{"formula": "CdBH5", "sg": "C2/c", "case": "(001)-plane biaxial strain: -1.5%", "xc": "DD-PBE0", "theoretical energy band gap [eV]": 4.2}